{"formula": "MgZn3Se4", "sg": "Pm", "case": "on the lattice of MgZn3S4", "xc": "DFT-r2SCAN", "lowest optical phonon at the zone centre (negative if imaginary) [cm⁻¹]": 25.21, "mean electronic relative permittivity": 5.749, "long-wavelength refractive index (mean over directions)": 2.398}
{"formula": "ZrFeRhGa", "sg": "#216", "case": "+0.75% biaxial strain in the (001) plane", "xc": "DFT-HSE06", "lowest optical phonon at the zone centre (negative if imaginary) [cm⁻¹]": 187.6}
{"formula": "Mg2Hg5S7", "sg": "#160", "xc": "MACE-MPA-0 (machine-learned potential)", "lowest optical phonon at the zone centre (negative if imaginary) [cm⁻¹]": 16.80}
{"formula": "BeAg2GeTe3Se", "sg": "#1", "xc": "DFT-r2SCAN", "lowest optical phonon at the zone centre (negative if imaginary) [cm⁻¹]": 28.97}